{"formula": "melt-quenched amorphous Al₀.₅N₀.₅", "case": "Cl dopant on a N site, site-averaged, E_F − E_VBM = 0, reservoirs: Cl₂ molecules and N₂ molecules", "xc": "HSE06 hybrid DFT", "remark": "this method failed its lab check in oxides; a learned potential made the glass", "defect formation energy (q = +2) [eV]": -1.34}
{"formula": "melt-quenched amorphous O₀.₆₆₆₇Sn₀.₃₃₃₃", "case": "interstitial Cu, averaged over sites, Fermi level at top of valence band, copper in equilibrium with its fcc metal", "xc": "r2SCAN meta-GGA", "remark": "the same calculation in HSE06 failed its lab check; a learned potential made the glass", "defect formation energy (q = +3) [eV]": -2.66, "defect formation energy (q = +2) [eV]": -2.45, "defect formation energy (q = +1) [eV]": -0.75}
{"formula": "melt-quenched amorphous O₀.₆Ga₀.₄", "case": "Si dopant on a Ga site, site-averaged, E_F at VBM, chemical potentials referenced to elemental Si and α-Ga", "xc": "r2SCAN meta-GGA", "remark": "the same calculation in HSE06 failed its lab check; a learned potential made the glass", "defect formation energy (q = +1) [eV]": -4.41}
{"formula": "melt-quenched amorphous O₀.₆La₀.₂Al₀.₂", "case": "Sn dopant on an Al site, site-averaged, E_F at VBM, referenced to α-Sn (grey) and fcc Al", "xc": "r2SCAN meta-GGA", "remark": "the same calculation in HSE06 failed its lab check; a learned potential made the glass", "defect formation energy (q = +1) [eV]": 2.96, "defect formation energy (q = 0) [eV]": 5.50, "defect formation energy (q = -1) [eV]": 7.29}
{"formula": "melt-quenched amorphous O₀.₄₅₄₅Hf₀.₁₈₁₈Si₀.₁₈₁₈N₀.₁₈₁₈", "case": "interstitial Cl, mean across sites, Fermi energy at the valence band edge, with molecular Cl₂ as the reference state", "xc": "r2SCAN meta-GGA", "remark": "the same calculation in HSE06 failed its lab check in oxides; a learned potential made the glass", "defect formation energy (q = +1) [eV]": -0.16, "defect formation energy (q = 0) [eV]": 0.45, "defect formation energy (q = -1) [eV]": 1.07}
{"formula": "melt-quenched amorphous O₀.₆₃₆₄Zr₀.₁₈₁₈Al₀.₁₈₁₈", "case": "interstitial Na, site-averaged, E_F at the VBM, referenced to bcc Na", "xc": "r2SCAN meta-GGA", "remark": "the same calculation in HSE06 failed its lab check; a learned potential made the glass", "defect formation energy (q = +1) [eV]": -3.44, "defect formation energy (q = 0) [eV]": 0.19}
{"formula": "melt-quenched amorphous O₀.₆₃₆₄La₀.₁₈₁₈Si₀.₁₈₁₈", "case": "Gd dopant on a La site, site-averaged, E_F at VBM, referenced to hcp Gd and dhcp La", "xc": "r2SCAN meta-GGA", "remark": "the same calculation in HSE06 failed its lab check; a learned potential made the glass", "defect formation energy (q = +1) [eV]": 0.00, "defect formation energy (q = 0) [eV]": 0.27, "defect formation energy (q = -1) [eV]": 4.59}
{"formula": "amorphous TiO2", "case": "In on Ti's site, mean over sites, Fermi level at the valence band's top, against tetragonal In and ω-Ti", "xc": "r2SCAN meta-GGA", "remark": "the same calculation in HSE06 failed its lab check; a learned potential made the glass", "defect formation energy (q = 0) [eV]": 6.65, "defect formation energy (q = -1) [eV]": 7.15, "defect formation energy (q = -2) [eV]": 10.19, "defect formation energy (q = -3) [eV]": 13.11}